Simulation summary

[a mean-field microkinetic model on RPBE//rev-vdW-DF2 (worse than guessing on published processes)] thermal ALD of Mo3Si on Si-terminated Mo3Si(110) from MoBr4, then SiH4, doses: 10 Pa for 2 s then 100 Pa for 10 s, with 5 s purges (remark: this model missed its lab check; growth from the precursor alone may be false; some by-products' volatility is assumed; self-limited growth, off the film's composition; the amount may depend on the film's assumed reach): net Mo growth per cycle (200 °C) = 8.2 atoms/nm², net Si growth per cycle (200 °C) = 16 atoms/nm², net Mo growth per cycle (300 °C) = 9.8 atoms/nm², net Si growth per cycle (300 °C) = 20 atoms/nm², net Mo growth per cycle (400 °C) = 8.7 atoms/nm², net Si growth per cycle (400 °C) = 17 atoms/nm²
[a mean-field microkinetic model on optB88-vdW//rev-vdW-DF2 (worse than guessing on published processes)] thermal ALD of Mo on Mo(110) from MoCl5, then chd, doses: 10 Pa for 2 s then 100 Pa for 10 s, with 5 s purges, chd: 1,3-cyclohexadiene (remark: this model missed its lab check; no growth of Mo, with solid MoCl2 favoured; that may be false, as this functional puts deposition too far uphill): net Mo growth per cycle (100 °C) = 0.00 atoms/nm², net Mo growth per cycle (200 °C) = 0.00 atoms/nm², net Mo growth per cycle (300 °C) = 0.00 atoms/nm², net Mo growth per cycle (400 °C) = 0.00 atoms/nm²
[a mean-field microkinetic model on RPBE//rev-vdW-DF2 (worse than guessing on published processes)] thermal atomic layer deposition of MoSi₂ from MoO₂Cl₂, followed by SiH₄ and then H₂, on the Si-terminated (112) surface of tetragonal MoSi₂, doses: 10 Pa for 2 s then 100 Pa for 10 s then 100 Pa for 10 s, with 5 s purges (remark: this model missed its lab check; some by-products' volatility is assumed; saturation is unsure, as dense layers rebuild the surface; no growth of MoSi2, with solid SiO2 favoured; that may be false, as this functional puts deposition too far uphill; not yet steady): net Mo growth per cycle (400 °C) = 0.041 atoms/nm², net Si growth per cycle (400 °C) = 0.082 atoms/nm²